Task: estimate the r²SCAN+rVV10 result for CrGa2O4 [P-3m1].
Answer: DOS near E$_F$ (about ±0.2 eV) 0.315 states/eV per atom, spin polarisation in the vicinity of the Fermi level 75.82 % and largest single-site spin moment (m$_{max}$) 3.012 Bohr magnetons

Task: estimate the r²SCAN-L result for ScHfN [P3m1].
Answer: DOS near E$_F$ (about ±0.2 eV) 0.722 states/eV per atom and Fermi velocity averaged over the Fermi surface 2.756 10⁵ m/s

Task: estimate the PET-MAD-S 1.6 (machine-learned potential) result for GaAl$_4$BP$_6$ [Cm, No. 8].
Answer: Voigt–Reuss–Hill shear modulus 55.20 GPa, VRH-averaged elastic modulus E 137.3 GPa, Poisson's ratio ν$_H$ in the Hill approximation 0.244, Vickers hardness (empirical model) 8.334 GPa, v$_L$ (polycrystal) 7.725 km s⁻¹ and polycrystalline shear wave velocity 4.498 km s⁻¹

Q: What does MACE-MPA-0 (machine-learned potential) give for Cu$_5$InTe [P4/mmm, No. 123]?
A: The elastic modulus C$_{44}$ is 27.29 GPa, the Poisson's ratio ν$_H$ in the Hill approximation is 0.364, the v$_L$ (polycrystal) is 3.856 km s⁻¹, the polycrystalline shear wave velocity is 1.784 km s⁻¹ and the θ$_D$ from the mean sound velocity is 236.0 K.

Q: What does SOGGA give for Zn$_6$In$_2$N [Fm$\bar{3}$m, No. 225]?
A: The ΔE$_f$ is 0.18 eV per atom.

Task: estimate the r²SCAN+rVV10+SOC result for Sn$_3$Se$_4$TeS [Cm, No. 8] (remark: doubtful).
Answer: electron effective mass 0.32 m0

Q: What does r²SCAN give for InSbO$_3$ [Pna2$_1$, No. 33] (remark: doubtful: two programs disagree under PBEsol)?
A: The c-axis lattice parameter is 5.655 Å.

Task: estimate the PET-OMat-S (machine-learned potential) result for VGeO$_4$ [I$\bar{4}$, No. 82].
Answer: lowest zone-centre optic mode frequency (negative when imaginary) 116.2 cm⁻¹

Q: What does DFT-LDA give for SrSi$_2$ [P4/nmm, No. 129]?
A: The DOS near E$_F$ (about ±0.2 eV) is 0.599 states/eV per atom.

Q: What does LAK give for SnPb2SSe2 [P-3m1]?
A: The calculated electronic band gap is 0.78 eV.

Q: What does HSE give for MgPt$_2$In [I4/mmm, No. 139]?
A: The DOS near E$_F$ (about ±0.2 eV) is 0.194 states/eV per atom and the Fermi velocity averaged over the Fermi surface is 12.56 10⁵ m/s.

Q: What does r²SCAN give for Cd4Zn4S7Se [P3m1]?
A: The calculated minimum direct band gap is 1.236 eV.

Q: What does r²SCAN give for BaPdO$_3$ [P6$_3$mc, No. 186] (+2.4% uniaxial strain along [11-20], other dimensions held)?
A: The energy difference ΔE with respect to the unstrained lattice is 3.133 meV atom⁻¹ and the uniaxial stress (+ tensile, − compressive) is 2.672 GPa.

Q: What does GAM give for Sr$_2$PtCuP$_2$ [Amm2, No. 38]?
A: The cell volume per atom is 21.8 Å^3/atom.

Task: estimate the HISS result for Pt3S8 [R-3].
Answer: cell volume per atom 17.9 Å^3/atom

Task: estimate the r²SCAN+D3(BJ) result for TeS$_2$ [C2, No. 5].
Answer: cell volume per atom 27.2 Å^3/atom